Calculated properties

r2SCAN+D3(BJ)-ATM gives RbK5P2 (space group P3m1) a cell volume per atom of 35 Å³/atom.
HISS gives the (010) surface of La3In2Ga2 (space group C2/m) (10.4 Å film) a density of states within about 0.2 eV of the Fermi energy of 0.637 states/eV per atom.
vdW-DF-C09 gives Co$_{2}$NiCu(11$\bar{2}$0) surface (space group P3m1, #156) (7.4 Å film) a density of states within about 0.2 eV of the Fermi energy of 0.977 states/eV per atom and a maximum local spin moment of 1.867 μB.
GAM gives neutral Y$_{\mathrm{i}}$ in Y$_{6}$UO$_{12}$ (space group R$\bar{3}$, #148) (38-atom cell, from the pure elements) (remark: doubtful: it includes the strain energy of another functional's geometry) a formation enthalpy of 0.3 eV.
LDA predicts that Y$_{6}$C$_{2}$NTe$_{3}$ (space group C2/m, #12) has a density of states within about 0.4 eV of the Fermi energy of 0.264 states/eV per atom.
PET-MAD-S 1.6 (machine-learned potential) gives Sn$_{4}$GeTe$_{5}$ (space group R$\bar{3}$m, #166) (remark: without LO-TO splitting) a top zone-centre optical mode of 143 1/cm.
MACE-MPA-0 (machine-learned potential) gives Sr$_{2}$Ca$_{2}$In$_{2}$N (space group I4$_{1}$/amd, #141) (remark: without LO-TO splitting) a top zone-centre optical mode of 336 1/cm.
r2SCAN+SOC gives a neutral vanadium antisite on the Ta site (site 1 of 2) in VTa$_{2}$NbC$_{4}$ (space group I$\bar{4}$m2, #119) (32-atom cell) a density of states within about 0.4 eV of the Fermi energy of 0.414 states/eV per atom.
PET-MAD-S 1.6 (machine-learned potential) gives TiSiC$_{2}$(010) surface (space group Pmc2$_{1}$, #26) (11.9 Å film) a surface energy per unit area of 2.2 J m-2.
r2SCAN gives neutral Vac$_{\mathrm{Ti}}$ (6-fold site) in Ti$_{3}$AlN$_{2}$ MAX phase (48-atom cell, from the pure elements) a formation enthalpy of 3.6 eV.
r2SCAN+SOC gives CsCuAs (space group C2/m, #12) a density of states within about 0.4 eV of the Fermi energy of 0.576 states/eV per atom.
PBEsol predicts that PtAu(110) surface (space group P4/nmm, #129) (7.9 Å film) has a mean nearest-neighbor separation of 2.759 Å, a geometric slab thickness excluding atomic radii of 6.107 Å and a minimum interatomic distance of 2.715 Å.